Computed values

Task: estimate the ωB97M-V//r²SCAN+rVV10 with a CCSD(T) cluster correction result for the etch step (*Si)GeH(OH)2 + H2O(g) → *SiH + GeH(OH)3(g) (H2O breaking the last Ge-Si back bond) on Si(111), with one H on each top Si atom (1.15 nm² cell) (remark: not checked against measurements).
Answer: adsorption energy of the unreacted molecule (negative = exothermic) -0.37 eV, reaction energy at infinite separation of both reactants and products 0.12 eV, reaction energy to the adsorbed products, referenced to the separated reactants, excluding desorption -0.13 eV and energy to desorb the gaseous product 0.25 eV